Formula & Space group & System & Method & Remark & Relaxation volume at charge -1, Fermi level at the top of the valence band [Å^3] & Relaxation volume at charge -1, Fermi level at the bottom of the conduction band [Å^3] \\
\hline
4H-SiC & P63mc & B replacing C next to a vacant C site (BC–VC), at the global minimum of its migration energy profile & hybrid DFT (HSE06) & a rival form or path lies close; not checked against measurements & 2.6 & 2.2 \\